Computed values

Formula, System, Method, Remark, Result
amorphous In-Ga-Zn oxide (In:Ga:Zn = 3:2:1), "In atom (bonded to 5 O; to 6 O without the defect; 2.94 Å from the defect) at an O vacancy holding one H (charge -1; as H on metal; the missing O was bonded to 2 In and 2 Ga; nearest metals Ga at 1.6 Å, Ga at 1.7 Å, In at 2.5 Å, In at 2.9 Å and In at 3.5 Å)", LAK on r²SCAN geometries, "such values missed their lab check, which had only other elements; a learned potential made the glass; metals trap two of the electrons, and in HSE06 such forms are almost never as stable as charge +1; includes a lasting rearrangement of the glass; the sign means little, as η is near 1", ¹¹⁵In C_Q -217 MHz
amorphous oxide with a metal composition of In:Ga:Zn = 1:1:2, "In atom (bonded to 4 O at 2.02 to 2.14 Å), non-defective cell, melt-quench realization 7", r²SCAN with semicore states, "such values missed their lab check, which had only other elements; a learned potential made the glass", ¹¹⁵In C_Q 244 MHz
amorphous oxide with a metal composition of In:Ga:Zn = 3:1:2, "In atom (bonded to 6 O; 3.20 Å from the defect) at an O vacancy holding one H (charge -1; as H on metal; the missing O was bonded to 1 In, 1 Ga and 2 Zn; nearest metals Ga at 2.0 Å, Zn at 2.1 Å, Zn at 2.1 Å, In at 2.5 Å and Ga at 3.3 Å)", LAK on r²SCAN geometries, "such values missed their lab check, which had only other elements; a learned potential made the glass; it may ionize in a larger cell; metals trap two of the electrons, and in HSE06 such forms are almost never as stable as charge +1", ¹¹⁵In C_Q 286 MHz
amorphous In-Ga-Zn oxide (In:Ga:Zn = 2:1:2), "In atom (bonded to 6 O; 3.92 Å from the defect) at an O vacancy (charge 0; the missing O was bonded to 2 In and 2 Ga; nearest metals In at 1.9 Å, Ga at 2.1 Å, Ga at 2.2 Å, In at 2.4 Å and Zn at 2.9 Å)", LAK on r²SCAN geometries, "such values missed their lab check, which had only other elements; a learned potential made the glass; it may ionize in a larger cell", ¹¹⁵In C_Q 108 MHz
a-InZnO (In:Zn = 1:2), "In atom (bonded to 5 O at 2.11 to 2.17 Å), non-defective cell, melt-quench realization 3", LAK on r²SCAN geometries, "such values missed their lab check, which had only other elements; a learned potential made the glass", ¹¹⁵In C_Q 211 MHz
amorphous In-Ga-Zn oxide (In:Ga:Zn = 10:1:1), "In atom (bonded to 5 O and 1 H; to 5 O without the defect; 1.99 Å from the defect) at an O vacancy holding one H (charge -1; as H on metal; the missing O was bonded to 3 In and 1 Zn; nearest metals In at 2.1 Å, In at 2.1 Å, Zn at 2.2 Å, In at 2.6 Å and Zn at 3.7 Å)", HSE06 on r²SCAN geometries, "such values missed their lab check, which had only other elements; a learned potential made the glass; it may ionize in a larger cell; metals trap two of the electrons, and in HSE06 such forms are almost never as stable as charge +1", ¹¹⁵In C_Q -324 MHz
a-InGaO (In:Ga = 1:5), "In atom (with a share of the trapped electrons; neighbours O at 2.13, 2.20, 2.29 and 2.32 Å; nearest metal Ga at 2.86 Å; 1.69 Å from the defect) at an O vacancy (charge 0; the missing O was bonded to 1 In and 2 Ga; nearest metals Ga at 1.4 Å, In at 1.7 Å, Ga at 2.6 Å, Ga at 3.5 Å and Ga at 3.5 Å)", LAK on r²SCAN geometries, "such values missed their lab check, which had only other elements; a learned potential made the glass; includes a lasting rearrangement of the glass", ¹¹⁵In C_Q 376 MHz; quadrupole asymmetry parameter η 0.20
amorphous oxide with a metal composition of In:Ga:Zn = 4:2:3, "In atom (with a share of the trapped electrons; neighbours O at 2.08, 2.10, 2.11 and 2.20 Å; nearest metal In at 2.86 Å; 2.07 Å from the defect) at an O vacancy (charge 0; the missing O was bonded to 2 In and 1 Zn; nearest metals In at 1.8 Å, Zn at 2.0 Å, In at 2.1 Å, In at 3.5 Å and Ga at 3.5 Å)", r2SCAN meta-GGA, "such values missed their lab check, which had only other elements; a learned potential made the glass", ¹¹⁵In C_Q 132 MHz; quadrupole asymmetry parameter η 0.40
a-InZnO (In:Zn = 5:1), "In atom (bonded to 5 O at 2.06 to 2.21 Å) (the lower in coupling of 2 such), non-defective cell, melt-quench realization 5", r²SCAN with semicore states, "such values missed their lab check, which had only other elements; a learned potential made the glass", ¹¹⁵In C_Q 226 MHz
a-InZnO (In:Zn = 2:1), "In atom (bonded to 5 O; 2.74 Å from the defect) at an O vacancy (charge 0; the missing O was bonded to 3 In and 1 Zn; nearest metals Zn at 1.8 Å, In at 1.8 Å, In at 2.5 Å, In at 2.7 Å and Zn at 3.8 Å)", r2SCAN meta-GGA, "such values missed their lab check, which had only other elements; a learned potential made the glass; the sign means little, as η is near 1", ¹¹⁵In C_Q 291 MHz; quadrupole asymmetry parameter η 0.97
a-InGaO (In:Ga = 2:1), "In atom (bonded to 6 O; 2.93 Å from the defect) at interstitial H (charge -1; as a hydroxyl; nearest metals Ga at 2.5 Å, In at 2.5 Å, In at 2.9 Å, In at 2.9 Å and Ga at 2.9 Å)", LAK on r²SCAN geometries, "such values missed their lab check, which had only other elements; a learned potential made the glass; metals trap two of the electrons, and in HSE06 such forms are almost never as stable as charge +1; includes a lasting rearrangement of the glass", ¹¹⁵In C_Q 259 MHz
a-InGaO (In:Ga = 3:1), "In atom (bonded to 6 O; to 5 O without the defect; 3.62 Å from the defect) at an O vacancy with one H 3.2 Å away (charge -1; as H on metal; the missing O was bonded to 4 In; the metals nearest to the vacant site are In at 1.8 Å, In at 1.8 Å, In at 2.4 Å, In at 3.8 Å and In at 3.8 Å)", HSE06 on r²SCAN geometries, "such values missed their lab check, which had only other elements; a learned potential made the glass; metals trap two of the electrons, and in HSE06 such forms are almost never as stable as charge +1", ¹¹⁵In C_Q 126 MHz
"a-InGaZnO₄ (low density, 5.24 g/cc)", "In atom (bonded to 5 O; 3.56 Å from the defect) at an O vacancy with one H 4.2 Å away (charge -1; as H on metal; the missing O was bonded to 2 In and 1 Zn; the metals nearest to the vacant site are In at 1.6 Å, In at 1.8 Å, Zn at 2.2 Å, Zn at 2.6 Å and In at 3.4 Å)", LAK on r²SCAN geometries, "such values missed their lab check, which had only other elements; a learned potential made the glass; metals trap two of the electrons, and in HSE06 such forms are almost never as stable as charge +1", ¹¹⁵In C_Q -394 MHz
amorphous oxide with a metal composition of In:Ga:Zn = 2:3:1, "In atom (bonded to 6 O at 2.04 to 2.38 Å), non-defective cell, melt-quench realization 7", LAK on r²SCAN geometries, "such values missed their lab check, which had only other elements; a learned potential made the glass", ¹¹⁵In C_Q -101 MHz
amorphous In-Ga-Zn oxide (In:Ga:Zn = 2:1:3), "In atom (bonded to 5 O; 3.59 Å from the defect) at an O vacancy with one H 2.6 Å away (charge -1; as H on metal; the missing O was bonded to 3 In and 1 Zn; the metals nearest to the vacant site are In at 1.8 Å, Zn at 2.3 Å, In at 2.3 Å, In at 2.6 Å and Zn at 2.8 Å)", LAK on r²SCAN geometries, "such values missed their lab check, which had only other elements; a learned potential made the glass; it may ionize in a larger cell; metals trap two of the electrons, and in HSE06 such forms are almost never as stable as charge +1", ¹¹⁵In C_Q 220 MHz
amorphous In-Ga-Zn oxide (In:Ga:Zn = 3:1:1), "In atom (with a share of the trapped electrons; neighbours O at 2.23, 2.25, 2.28, 2.28 and 2.39 Å; nearest metal Ga at 2.65 Å; 2.62 Å from the defect) at interstitial H (charge -1; as a hydroxyl; nearest metals Ga at 2.4 Å, In at 2.5 Å, In at 2.6 Å, Ga at 2.9 Å and In at 3.1 Å)", HSE06 on r²SCAN geometries, "such values missed their lab check, which had only other elements; a learned potential made the glass; it may ionize in a larger cell; metals trap two of the electrons, and in HSE06 such forms are almost never as stable as charge +1; includes a lasting rearrangement of the glass", ¹¹⁵In C_Q -240 MHz; quadrupole asymmetry parameter η 0.49
amorphous In₂O₃ (a-In₂O₃), "In atom (bonded to 6 O; 3.73 Å from the defect) at an O vacancy (charge +2; the missing O was bonded to 3 In; nearest metals In at 2.0 Å, In at 2.1 Å, In at 2.2 Å, In at 3.4 Å and In at 3.6 Å)", HSE06 on r²SCAN geometries, "such values missed their lab check, which had only other elements; a learned potential made the glass", ¹¹⁵In C_Q -238 MHz
a-InGaO (In:Ga = 1:1), "In atom (bonded to 4 O; to 5 O without the defect; 2.69 Å from the defect) at an O vacancy holding two H (charge +2; as one H on metal and a hydroxyl; the missing O was bonded to 3 In and 1 Ga; nearest metals In at 2.0 Å, In at 2.2 Å, Ga at 2.4 Å, In at 2.8 Å and In at 3.8 Å)", LAK on r²SCAN geometries, "such values missed their lab check, which had only other elements; a learned potential made the glass", ¹¹⁵In C_Q 311 MHz
a-InZnO (In:Zn = 1:1), "In atom (bonded to 5 O; to 6 O without the defect; 2.31 Å from the defect) at an O vacancy with one H 4.6 Å away (charge -1; as H on metal; the missing O was bonded to 3 In and 1 Zn; the metals nearest to the vacant site are In at 1.7 Å, In at 2.3 Å, In at 2.5 Å, In at 2.5 Å and Zn at 3.5 Å)", LAK on r²SCAN geometries, "such values missed their lab check, which had only other elements; a learned potential made the glass; it may ionize in a larger cell; metals trap two of the electrons, and in HSE06 such forms are almost never as stable as charge +1", ¹¹⁵In C_Q 254 MHz
amorphous oxide with a metal composition of In:Ga:Zn = 5:1:3, "In atom (bonded to 5 O at 2.09 to 2.23 Å), non-defective cell, melt-quench realization 6", LAK on r²SCAN geometries, "such values missed their lab check, which had only other elements; a learned potential made the glass", ¹¹⁵In C_Q 230 MHz
amorphous In-Zn oxide (In:Zn = 1:3), "In atom (bonded to 5 O; 2.99 Å from the defect) at an O vacancy with one H 3.4 Å away (charge -1; as H on metal; the missing O was bonded to 3 In and 1 Zn; the metals nearest to the vacant site are In at 1.7 Å, Zn at 2.0 Å, Zn at 2.2 Å, Zn at 2.7 Å and Zn at 3.0 Å)", r2SCAN meta-GGA, "such values missed their lab check, which had only other elements; a learned potential made the glass; it may ionize in a larger cell; metals trap two of the electrons, and in HSE06 such forms are almost never as stable as charge +1", ¹¹⁵In C_Q 175 MHz; quadrupole asymmetry parameter η 0.73
amorphous oxide with a metal composition of In:Ga:Zn = 4:1:1, "In atom (neighbours O at 2.13, 2.14, 2.14 and 2.15 Å; H at 1.85 Å; nearest metal In at 3.28 Å; 1.85 Å from the defect) at interstitial H (charge -1; as H on metal; nearest metals In at 1.8 Å, In at 2.1 Å, Zn at 3.0 Å, In at 3.1 Å and In at 3.4 Å)", HSE06 on r²SCAN geometries, "such values missed their lab check, which had only other elements; a learned potential made the glass; usually not the lowest form at this charge", ¹¹⁵In C_Q 217 MHz; quadrupole asymmetry parameter η 0.46
amorphous In-Ga-Zn oxide (In:Ga:Zn = 1:2:1), "In atom (with a share of the trapped electrons; neighbours O at 2.20, 2.31, 2.38 and 2.39 Å; nearest metal Zn at 2.74 Å; 3.99 Å from the defect) at interstitial H (charge -1; as a hydroxyl; nearest metals Zn at 2.5 Å, Ga at 2.5 Å, Ga at 2.6 Å, Zn at 2.9 Å and Ga at 3.1 Å)", LAK on r²SCAN geometries, "such values missed their lab check, which had only other elements; a learned potential made the glass; it may ionize in a larger cell; metals trap two of the electrons, and in HSE06 such forms are almost never as stable as charge +1; includes a lasting rearrangement of the glass; the sign means little, as η is near 1", ¹¹⁵In C_Q -206 MHz; quadrupole asymmetry parameter η 0.97
amorphous oxide with a metal composition of In:Ga:Zn = 5:1:6, "In atom (bonded to 6 O; 3.57 Å from the defect) at an O vacancy with one H 2.7 Å away (charge -1; as H on metal; the missing O was bonded to 1 In and 3 Zn; the metals nearest to the vacant site are Zn at 1.6 Å, Zn at 1.8 Å, In at 2.0 Å, Zn at 2.2 Å and Zn at 3.1 Å)", r2SCAN meta-GGA, "such values missed their lab check, which had only other elements; a learned potential made the glass; it may ionize in a larger cell; metals trap two of the electrons, and in HSE06 such forms are almost never as stable as charge +1", ¹¹⁵In C_Q 145 MHz; quadrupole asymmetry parameter η 0.88
a-InZnO (In:Zn = 1:5), "In atom (bonded to 5 O; to 6 O without the defect; 2.58 Å from the defect) at an O vacancy (charge 0; the missing O was bonded to 1 In and 3 Zn; nearest metals Zn at 1.6 Å, Zn at 2.1 Å, Zn at 2.3 Å, In at 2.6 Å and Zn at 3.3 Å)", HSE06 on r²SCAN geometries, "such values missed their lab check, which had only other elements; a learned potential made the glass", ¹¹⁵In C_Q 266 MHz
amorphous In-Ga oxide (In:Ga = 1:2), "In atom (bonded to 5 O; 3.25 Å from the defect) at interstitial H (charge -1; as H on metal; nearest metals Ga at 1.7 Å, In at 1.9 Å, Ga at 3.1 Å, Ga at 3.2 Å and In at 3.2 Å)", r2SCAN meta-GGA, "such values missed their lab check, which had only other elements; a learned potential made the glass; usually not the lowest form at this charge; includes a lasting rearrangement of the glass", ¹¹⁵In C_Q -142 MHz; quadrupole asymmetry parameter η 0.73